Task: estimate the DFT (PBEsol) result for a (110)-cut slab of Co-Pt compound Co₅Pt₄ (parent-cubic {100} orientation, thickness of about 11 Å, with replacement of the outermost cobalt by iron).
Answer: electronic density of states near the Fermi level (within about 0.2 eV) 1.093 states/eV per atom, spin polarization near E_F -56.92 % and maximum atom-resolved spin moment 2.998 μB

Q: What does DFT (PBEsol) give for the (112̄0) face of Ti-Ir-Sn compound Ti₂Ir₃Sn₂ (R3m, #160) (11.0 Å slab)?
A: The electronic density of states near the Fermi level (within about 0.2 eV) is 0.408 states/eV per atom.

Task: estimate the OFR2 result for Pd₆Ge₂S (P6̄2m, #189).
Answer: electronic density of states near the Fermi level (within about 0.4 eV) 0.374 states/eV per atom

Task: estimate the r2SCAN meta-GGA result for Zr replacing Hf in HfSb₂ (hafnium diantimonide) (I4/mcm, #140) (1 of 8 replaced).
Answer: a-axis length 6.814 angstrom, unit cell dimension c 6.189 angstrom, doped-site bond distance d_avg, averaged over the 10 nearest neighbours 3.051 angstrom and volume change per atom 0.276 %